pristine amorphous HfO2, reaction [C2H6N]* + MoO2Cl2 → Cl* + [C2H6N]MoO2Cl at a full inhibitor layer of (dimethylamino)trimethylsilane (bound by SiMe3(NMe2) → SiC3H9* + C2H6N*; 0.8 per nm²), 1.19 nm² cell by r²SCAN+rVV10 (remark: not checked against measurements; in the adsorbed product the ligand only bridges to the surface; one patch of a glass that a learned potential made) -> adsorbed-product state energy with respect to the isolated reactants -0.82 eV
Pt-substitutional Mo in freestanding ML 1T-PtSe2 by dielectric-dependent range-separated hybrid r²SCAN (remark: such values missed their lab check) -> trap level Et − Ev (+/0) 0.74 eV, trap depth Ec − Et (+/0) 1.74 eV, ε(+1/0) − E_vac -5.70 eV, trap level Et − Ev (0/-) 1.54 eV, trap depth Ec − Et (0/-) 0.93 eV, ε(0/-1) − E_vac -4.90 eV
hexagonal SiC (silicon carbide) in P63mc, substitutional As on the Si site at the Si-core 30° Shockley partial in the basal plane, 4H polytype, Burgers vector 1/3⟨1-100⟩, line along ⟨11-20⟩, glide plane (0001), core structure: glide set, with its core atoms paired along the line, one defect per 12.3 Å of line by HSE06 on r²SCAN geometries (remark: the same calculation in r2SCAN missed its lab check in Si) -> binding energy to the dislocation (positive = attractive) at a Fermi level 0.72 eV above the VBM 0.76 eV, binding energy to the dislocation (positive = attractive) at a Fermi level 2.96 eV above the VBM 0.76 eV
alpha-phase Al2O3 with a clean exposed (0001) plane, ordered monolayer of the sulfonic acid C12H26O3S (R-SO3H → RSO3* + H*, R = dodecyl, H* on a surface anion), 2.56 molecules per nm², 1 per cell by BEEF-vdW on rev-vdW-DF2 geometries (remark: not checked against measurements) -> reaction energy per molecule relative to the uncoated surface and gas-phase molecules (negative = favorable) -3.47 eV